Calculated properties

According to DFT (r2SCAN), a Zn atom (bonded to 4 O; 3.61 Å from the defect) at an O vacancy (charge 0; the missing O was bonded to 1 Ga and 3 Zn; nearest metals Ga at 1.4 Å, Zn at 2.0 Å, Zn at 2.4 Å, Zn at 2.5 Å and Ga at 3.4 Å) in Ga-Zn-O in the amorphous phase (Ga:Zn at. ratio 1:2) (remark: such values missed their lab check; a learned potential made the glass; includes a lasting rearrangement of the glass) has a quadrupole coupling C_Q of ⁶⁷Zn of 4.9 MHz and a field-gradient asymmetry η of 0.45.
At the HSE06 on r²SCAN+rVV10 geometries level, polar orthorhombic (Pca2_1) HfO2, Al on 12.5% of cation sites, Si on 6.25% of cation sites, compensating O vacancies on 3.12% of O sites (σ = 0, one Hf26Al4Si2O62 SQS supercell, coherent polarization reversal with polar/spacer layer exchange) (remark: includes an atom's hop to another site) shows a calculated band gap (at the transition state) of 4.8 eV.
According to DFT (r2SCAN), Al-doped MgZnO2 (Pmc2₁) with 3.12% of the Mg sites replaced by Al (6.6×10²⁰ cm⁻³) (periodically doped ordered alloy, neutral impurities, r2SCAN cell parameters from before doping, excluding SOC) (remark: the same calculation in HSE06 missed its lab check) has a rise of the absorption edge (undoped host with as many electrons in rigid bands) of 0.760 eV, an optical effective mass (undoped host with as many electrons in rigid bands) of 0.439 m_e and a unscreened plasma energy (undoped host with as many electrons in rigid bands) of 1.44 eV.
According to optB88-vdW//rev-vdW-DF2, the dissociation of adsorbed Si3H8 into adsorbed SiH3SiH2SiH2 and H on Cl-covered, Si-terminated tetragonal WSi2(112) (8.0 Cl nm⁻²) (A = 1.24 nm²) (remark: the same calculation in rev-vdW-DF2 missed its lab check on clean surfaces' barriers; the layer has a lower arrangement that the search missed; the surface itself rearranges; counts from the reactant's rearranged layer; the top may be too high, as its layer is in a higher form than the reactant's; may include a further rebuilding of the surface; it binds differently on the clean surface) has an energy of the transition state less that on the clean surface, both relative to the gas of 0.60 eV.
At the r²SCAN on HSE06 geometries level, Zn on the Al site adjacent to an interstitial H atom (Zn_Al–H_i) in sapphire (aluminum(III) oxide) (charge +2, spin 1, about C1 symmetry, nucleus: Al with 6 O at 1.82 to 2.00 Å, 3.25 Å from the atom with the most spin) (remark: the isotropic part lacks core polarization) shows an isotropic ²⁷Al hyperfine coupling a of -11.5 MHz and an axial ²⁷Al hyperfine coupling b (A∥ = a + 2b) of 0.44 MHz.
According to PBEsol ΔSCF on r²SCAN+rVV10 geometries, a Cl atom (bonded to Nb; Cl-Nb 2.32 Å; one of 3 alike) of intact adsorbed NbCl5 on amorphous HfO2 with 6.7 OH groups/nm² (coverage 0.84 × 10¹⁴ cm⁻²) (remark: not checked against measurements; one small patch, and a learned potential made the glass; a bond of the surface opens) has a core-level Cl 2p3/2 binding-energy shift (relative to Cl bonded to Nb in gaseous NbCl5, a mean over 5 such atoms) of -3.08 eV.
At the binary-encounter-Bethe (BEB) theory on G0W0 levels//ωB97X-D3(BJ) level, gaseous B(OH)3 (name: trihydroxyborane) (remark: not checked against measurements) shows an electron-impact ionization rate coefficient (Maxwellian electrons, kT = 2 eV) of 5.2e-17 m³/s, an electron-impact ionization rate coefficient (Maxwellian electrons, kT = 3 eV) of 6.5e-16 m³/s, an electron-impact ionization rate coefficient (Maxwellian electrons, kT = 5 eV) of 5.8e-15 m³/s and an electron-impact ionization rate coefficient (Maxwellian electrons, kT = 10 eV) of 3.9e-14 m³/s.
According to r²SCAN ΔSCF on r²SCAN+rVV10 geometries, a C atom (in C3H9Si; bonded to 3 H and Si; C-Si 1.89 Å; one of 2 alike) of reacted SiMe3(NHSiMe3) (split into C3H10NSi (on Ta) and C3H9Si (on Ta)) on clean (100) facet of the cubic polymorph of TaN (distorted structure) (coverage 0.65 × 10¹⁴ cm⁻²) (remark: not checked against measurements; the thin slab distorts; the surface is metastable, as it has a lower form; the slab is probably too thin, so it may be 0.4 eV off; other products may be lower) has an initial-state part of the C 1s shift (relative to C bonded to 3 H and Si in gaseous SiMe3(NHSiMe3), after adding the adsorbate-free surface's work function) of -0.01 eV.
According to r²SCAN ΔSCF on r²SCAN+rVV10 geometries, an O atom (bonded to C, and to Si of the surface; one of 2 alike) of intact adsorbed Mo(CO)6 on bare (0001)-oriented β-Si3N4 surface (coverage 0.67 × 10¹⁴ cm⁻²) (remark: its lab check passed, but had no case like this; the surface is metastable, as it has a lower form; at best metastable, as a reacted form is lower) has a core-level O 1s binding energy (from the vacuum level of the adsorbate-free surface, calibrated to one measured line) of 538.05 eV.
According to rev-vdW-DF2, CH2NH on Al-terminated D0₂₃-ZrAl3(110) (remark: this method missed its lab check on binding energies) has a harmonic free energy of adsorption at 10 Pa (200 °C) of -0.47 eV, a harmonic free energy of adsorption at 10 Pa (300 °C) of -0.19 eV and a harmonic free energy of adsorption at 10 Pa (400 °C) of 0.07 eV.
At the harmonic transition-state theory on r²SCAN+rVV10//rev-vdW-DF2 level, the dissociation of adsorbed CH2CH(CH2)O into adsorbed CH2CHCH2 and O on Rh(100) (remark: the same calculation in rev-vdW-DF2 missed its lab check on barriers) shows a log10 of the forward rate constant in s⁻¹ (200 °C) of 6.5, a log10 of the forward rate constant in s⁻¹ (300 °C) of 7.8, a log10 of the forward rate constant in s⁻¹ (400 °C) of 8.7 and a log10 of the backward rate constant in s⁻¹ (300 °C, per site at unit coverages) of -0.7.
At the RPBE on r²SCAN geometries level, K migration by the vacancy mechanism in ZrB2 [P6/mmm] (on Zr's site, paired with a vacancy of Zr) (remark: not checked against measurements; may not be converged with the cell's size) shows a solute-vacancy binding energy (positive if they attract) of -0.28 eV.
According to HISS, Hg on the Ti site (Hg_Ti) in rutile (titanium(IV) oxide) (total magnetic moment 0 μB for q = +2 and 1 μB for q = +1) (remark: one charge is never the lowest (negative U); depends on the cell's size; such values missed their lab check) has a relaxation energy (charge +2, from the geometry of charge +1) of 1.08 eV, a Huang Rhys factor (charge +2, from the geometry of charge +1) of 18, an effective phonon energy (charge +2, along the +2/+1 configuration coordinate) of 53 meV, a relaxation energy (charge +1, from the geometry of charge +2) of 1.22 eV, a Huang Rhys factor (charge +1, from the geometry of charge +2) of 21 and an effective phonon energy (charge +1, along the +2/+1 configuration coordinate) of 53 meV.
At the TASK level, a regular Si-Si bond with added F near the interface of SiO2 on Si0.5Ge0.5(001) strained to Si (1.6 Å into the Si0.5Ge0.5 from interface 1) (remark: one site in one model; shallow levels aren't counted; the passivant doesn't stay bonded at the defect; its depth differs with its charge) shows a stable charge with the Fermi level at the VBM of Si0.5Ge0.5 of 1 e and a stable charge with the Fermi level at the CBM of Si0.5Ge0.5 of -1 e.
At the transition-state theory on HSE06-D3(BJ)//r²SCAN+rVV10 with a CCSD(T) cluster correction level, the reaction O-H* + SiCl4 + NMe3 → O-SiCl3* + NMe3·HCl (first ligand exchange) on hydroxylated α-cristobalite SiO2(101) (single silanols, 4.9 OH/nm²) (simulation cell of area 1.63 nm²) (remark: r2SCAN+rVV10 missed its lab check on barriers; a lower path may exist) shows a log10 of the rate constant of crossing the barrier in s⁻¹ (from the adsorbed state, 100 °C) of 0.7, a log10 of the rate constant of crossing the barrier in s⁻¹ (from the adsorbed state, 200 °C) of 2.9, a log10 of the rate constant of crossing the barrier in s⁻¹ (from the adsorbed state, 300 °C) of 4.4 and a log10 of the rate constant of crossing the barrier in s⁻¹ (from the adsorbed state, 400 °C) of 5.4.
According to LAK on r²SCAN geometries, an O atom (bonded to 3 Ga; 3.14 Å from the defect) at interstitial H (charge +1; as a hydroxyl; nearest metals Ga at 2.2 Å, Ga at 2.4 Å, Ga at 2.5 Å, In at 2.9 Å and Ga at 3.3 Å) in In-Ga-O in the amorphous phase (In:Ga at. ratio 1:2) (remark: such values missed their lab check; a learned potential made the glass) has a quadrupole coupling C_Q of ¹⁷O of 5.69 MHz.
According to DFT (PBEsol), a single Si atom adsorbed on Ru(10-10) (remark: not checked against measurements) has an adsorption energy from the free atom (negative if bound) of -6.629 eV.
According to DD-PBE0, fluorine substituting for oxygen in amorphous indium gallium oxide with In:Ga = 1:5 (on a threefold-coordinated O site with Ga (1.85, 1.86 Å) and In (2.18 Å) neighbors in the pristine host) (remark: a learned potential made the glass; not checked against measurements; one site in one model) has a Fermi level, counted upwards from the conduction band minimum, at which the ion takes two electrons and parts into a neutral O vacancy and a distant ion (charge +1) of -0.23 eV.
At the r²SCAN+rVV10 level, a single Ag atom adsorbed on W(211) (remark: this method missed its lab check on metal adatoms; the program warned about an electronic state; the slab's magnetism may be an artefact) shows an adsorption energy from the free atom (negative if bound) of -3.473 eV.
According to transition-state theory on rev-vdW-DF2//r²SCAN+rVV10, the etch step CF3I(g) → CF3 (on 1 O and 1 Zr) + I (on 2 Zr), with the surface's O-Zr formed (CF3I breaking its C-I bond) on ZrO2(001) (monoclinic phase, bare surface) (cell area 1.07 nm²) (remark: not checked against measurements; the surface is metastable, as it has a lower form) has a log10 of the rate of crossing the barrier in s⁻¹ (from the gas at 1 Torr, per free site, 25 °C) of -17.2, a log10 of the rate of crossing the barrier in s⁻¹ (from the gas at 1 Torr, per free site, 250 °C) of -9.4, a log10 of the rate of crossing the barrier in s⁻¹ (from the gas at 1 Torr, per free site, 600 °C) of -5.1, a log10 of the rate constant of crossing the barrier in s⁻¹ (from the adsorbed state, 25 °C) of -14.1, a log10 of the rate constant of crossing the barrier in s⁻¹ (from the adsorbed state, 250 °C) of -2.7 and a log10 of the rate constant of crossing the barrier in s⁻¹ (from the adsorbed state, 600 °C) of 3.4.
At the r²SCAN on HSE06 geometries level, S at a substitutional site adjacent to Sn at a substitutional site (S_Si–Sn_Si) in elemental silicon (charge +1, spin 1/2, about C3v symmetry, nucleus: Si with 4 Si at 2.35 to 2.36 Å, 8.12 Å from the atom with the most spin, mean of 3 alike) (remark: probably depends on the cell's size) shows a net spin on the atom (in its Voronoi cell) of 0.004 electrons.
According to r²SCAN on HSE06 geometries, Ca on the Y site adjacent to Ge on the Y site (Ca_Y–Ge_Y) in cubic yttrium sesquioxide [Ia-3, no. 206] (charge +2, spin 1, on the Y site with 6 O at a mean 2.28 Å and the Y site with 6 O at a mean 2.28 Å, about C1 symmetry, nucleus: Y with 6 O at 2.20 to 2.46 Å, 4.7 Å from the atom with the most spin) (remark: the isotropic part lacks core polarization) has an isotropic ⁸⁹Y hyperfine coupling a of 4.17 MHz and an axial ⁸⁹Y hyperfine coupling b (A∥ = a + 2b) of 0.10 MHz.
At the hybrid DFT (HSE06) level, polar orthorhombic (Pca21) ZrO2 with Se on 3.12% of the anion sites (variable-cell relaxation to zero stress, Zr32O62Se2 supercell) (remark: not checked against measurements) shows a lattice constant a of 5.305 Å, a lattice constant b of 5.106 Å and a lattice constant c of 5.110 Å.
At the hybrid DFT (HSE06) level, an N dangling bond (backed by two Si) with O in place of the N near the interface of Si2N2O on Si(001) (3.2 Å into the amorphous Si2N2O from interface 2) (remark: one site in one model) shows a net spin moment (charge state 0) of 0.00 μB, a length of the O atom's shortest bond, to Si (charge state 0) of 1.636 Å and an intrinsic atomic orbital (IAO) charge of the O atom (charge state 0) of -0.90 e.